WC run on orthorhombic Cs2MnS2 (cesium manganese sulfide) (#72), under uniaxial strain of +0.75% in the [001] direction finished: magnetic moment per atom = 1.00 μB/atom
LDA run on FeSe (iron selenide), 2D sheet, uniaxial strain of -2% parallel to the shortest primitive vector (remark: doubtful) finished: work function φ = 4.55 eV
PET-MAD-S 1.6 (machine-learned potential) run on orthorhombic HfSnO4 (hafnium tin oxide) (#65), under uniaxial strain of +3% in the [100] direction finished: strain energy = 11.26 meV per atom, σ (uniaxial, tension positive) = 9.558 GPa
rVV10 run on monoclinic WSeTe (#8), -1.6% isotropic strain within the (001) plane finished: reciprocal of the direction-averaged inverse hole effective mass = 1.198 mₑ, strain energy = 4.296 meV per atom, average in-plane stress (tensile positive) = -1.877 GPa